Calculated properties

According to DFT (r2SCAN), the recoil ejection of HF from the surface of HF-modified (5.5 nm⁻²) reconstructed a-SiO$_{2}$ surface with free OH (kick to the intact HF along the outward normal, no covalent anchoring, F sitting 2.78 Å lower than the highest atom, cell area 1.45 nm², 0 K) (remark: a learned potential made the glass; on a coarse k-mesh that may miss the band edges) has a calculated slab E$_{g}$ before the momentum kick of 6.50 eV.